Crystal & System & Theory & Remark & Result \\
\hline
Mo(110) slab with a p(2×1) array of O adatoms in threefold-coordinated hollows (½ monolayer) & O atom (bonded to C, and to 2 Mo of the surface) of intact adsorbed tBuCOOH, coverage 0.89 per nm² & PBEsol ΔSCF on r2SCAN+rVV10 geometries & its lab check passed, but had no case like this & binding energy E$_{b}$ of the oxygen 1s level with respect to the Fermi energy after calibration to one experimental line 532.70 eV \\
Pca2₁ Hf$_{0.5}$Zr$_{0.5}$O$_{2}$ with 6.25% Y on cation sites, compensated by vacancies on 1.56% of O sites & (001) film at +1% biaxial strain, one quasi-random Hf15Zr15Y2O63 cell & DFT-r2SCAN & not checked against measurements & unit-cell edge length a 5.331 angstrom; cell length b 5.117 angstrom; cell length c 5.077 angstrom \\